Computed values

* TiB$_{2}$ (titanium boride) [P6/mmm], vacancy-mediated migration of vanadium, substitutional on the Ti site, paired with V_Ti: r2SCAN Bader charge of V (at the transition state) 1.21 e, magnetic moment of V (at the transition state) 1.13 μB, relaxation volume (at the transition state) 3.3 Å³, shortest V-B distance (at the transition state) 2.05 Å, shortest V-Ti distance (at the transition state) 2.66 Å
* single V atom on freestanding h-BN monolayer with a 21.8° tilt grain boundary of pentagon-heptagon (5-7) pairs containing N-N bonds, adsorbed from above: r2SCAN+rVV10 Bader charge of V 0.24 e, Hirshfeld moment of V 4.40 μB, net spin moment 5 μB, shortest V-N distance 2.24 Å, shortest V-B distance 2.61 Å